Relaxed structures from a DFT study of a free-standing 0.7 nm thick (110) film of Nb (Im-3m); 3 atomic layers, with 6.4 O atoms/nm² adsorbed in an ordered layer on the top face

They can include metastable forms, forms that only their symmetry keeps from distorting, and reference structures, such as a clean host or a free molecule. Many lattices were held, and may come from another functional.

A film (6 Nb and 1 O atoms), relaxed in PBEsol:
7
Lattice="1.9167 2.7106 0 -3.8334 2.7106 0 0 0 19.7" pbc="T T F"
Nb -3.676 2.676 7.686
Nb -0.784 2.664 7.664
Nb -1.747 1.319 9.878
Nb -2.695 4.022 9.886
Nb -3.706 2.708 12.107
Nb -0.759 2.656 12.285
O -1.216 0.946 13.384

A film (6 Nb and 1 O atoms), relaxed in r2SCAN:
7
Lattice="1.9167 2.7107 0 -3.8334 2.7106 0 0 0 19.7" pbc="T T F"
Nb -1.87 5.375 7.526
Nb -0.914 2.666 7.565
Nb -2.826 4.019 9.786
Nb 0.038 4.027 9.802
Nb -0.871 2.636 12.048
Nb -1.903 5.399 12.251
O 0.476 1.684 13.357
